DFT results

Formula, Space group, Case, experiment, Functional, Remark, Result
NiPTa, "Pnma, #62", -, -, DFT (r2SCAN), -, formation energy per atom -0.8 eV per atom
open-framework silicon (Si24), -, "Nb_{Si} (site 2 of 3), 1 in 36", "undoped Si (Si24, orthorhombic, Cmcm): band gap 1.3 eV (direct, approximate value)", hybrid DFT (HSE06), -, theoretical width of the largest electronic gap close to E_F 0.717 eV; theoretical E_LUMO − E_HOMO 0.717 eV; net spin magnetisation per cell 1 Bohr magnetons; largest local magnetic moment (spin contribution) 0.664 Bohr magnetons
hcp cobalt, "P6_3/mmc, #194", "Ir_{Co}, 1 in 36", -, DFT (r2SCAN), -, lattice parameter a 2.479 angstrom; c 4.032 angstrom; average of the 12 shortest interatomic distances from the doping site 2.520 angstrom; atomic volume change ΔΩ/Ω_0 1.433 %
ordered CuFeCoSn0.5Ge1.5, "Pmm2, #25", -, -, DFT (r2SCAN), doubtful, polycrystalline transverse sound velocity 2.871 km s⁻¹; Θ_D (elastic) 399.2 K
2H-MoS2, P63/mmc, "Ga substituting for Mo, 1 in 8", -, rVV10, -, energy of substitution 4.5 eV
S4Se4Sn3Zr, "C2/m, #12", "Br_{S} (next to 2 Sn and 1 Zr), 1 in 8", -, hybrid DFT (HSE06), doubtful: it includes the strain energy of another functional's geometry, energy of substitution -0.4 eV
Ga5AlAsSb5, P3m1, -, -, DFT (r2SCAN), -, lattice parameter a 4.278 angstrom; c 21.16 angstrom
Ag6BaSr2, "P6/mmm, #191", "neutral V_{Sr}, 27-atom cell", -, DFT-PBEsol, -, DOS within ~0.4 eV of E_F 0.369 states/eV per atom
AlGa2Sb3, "Cmc2_1, #36", -, -, DFT (r2SCAN), -, theoretical E_g (direct) 0.736 eV
ordered Mg0.4Cd0.6Se0.3S0.1Te0.6, "C2, #5", -, -, hybrid DFT (HSE06), -, theoretical VBM–CBM gap 2.0 eV
Sr2As5P, Cm, -, -, DFT (r2SCAN), -, reflectivity at 589 nm 37.40 %; n(589 nm) 3.898; extinction coefficient k at 589 nm 0.956; n(193 nm) 1.613; extinction coefficient k at 193 nm 2.262
CaIr3RhSr, "R3m, #160", -, -, DFT-PBEsol, -, volume 18 Å³ per atom